compound, system, functional, remark, excess energy per atom relative to the bulk metal [eV], cluster binding energy per atom with respect to atoms in vacuum (> 0 if bound) [eV]
"Au_5/Si(100)-p(2×2), clean, asymmetric dimers", "most stable configuration found, no reaction with the surface", GGA-PBEsol, the same calculation in r2SCAN+rVV10 missed its lab check, -0.05, 3.78
"a 2-atom Mo cluster on Si0.5Ge0.5(100)-(2×1), with one H on each dimer atom", "lowest form found, including any reaction with the surface", r2SCAN+rVV10, "this method missed its lab check; it reacts with the surface, and a lower structure may well be missing", 2.53, 3.46
a 2-atom Fe cluster on bare monoclinic HfO2(-111), "lowest form found, unreacted with the surface", r2SCAN+rVV10, this method missed its lab check, 2.31, 2.57
"a 3-atom Rh cluster on a free monolayer of MoS2, with one top S in 16 missing", "lowest form found, unreacted with the surface", r2SCAN+rVV10, this method missed its lab check, 1.51, 4.27
Au 2-atom cluster supported on TiN(111) with a complete O layer occupying the next layer of N sites, "most stable configuration found, no reaction with the surface", RPBE, the same calculation in r2SCAN+rVV10 missed its lab check; an idealized termination, 1.29, 1.17
"Ir_2 on the α-cristobalite SiO2(101) surface, surface F concentration 4.9 nm⁻²", "most stable configuration found, no reaction with the surface", GGA-PBEsol, the same calculation in r2SCAN+rVV10 missed its lab check; rests on an intact structure that is metastable against reacting with the surface, 5.34, 3.03